crystal	system	functional	remark	result
initially bare Cu(111), then modified (added N: 6.1 per nm²)	recoil ejection of N from the surface, kick along the outward normal to the N atom, which has 4 N-Cu bonds to the surface and lies 0.16 Å below the highest atom, 0.66 nm² cell at 0 K	r²SCAN molecular dynamics	not checked against measurements	outward kinetic energy left to the N once it has escaped (estimated after a recoil of 6.124 eV) 0.21 eV; outward kinetic energy left to the N once it has escaped (estimated after a recoil of 6.338 eV) 0.53 eV; outward kinetic energy left to the N once it has escaped (estimated after a recoil of 6.79 eV) 1.08 eV; outward kinetic energy left to the N once it has escaped (estimated after a recoil of 7.791 eV) 2.19 eV
initially bare Mo(100), then modified (added N: 2.5 per nm²)	recoil ejection of N from the surface, kick along the outward normal to the N atom, which has 5 N-Mo bonds to the surface and is outermost, 0.79 nm² cell at 0 K	r²SCAN molecular dynamics	not checked against measurements; r2SCAN probably overstates the slab's magnetism	outward kinetic energy left to the N once it has escaped (estimated after a recoil of 7.974 eV) 0.18 eV; outward kinetic energy left to the N once it has escaped (estimated after a recoil of 11.03 eV) 3.30 eV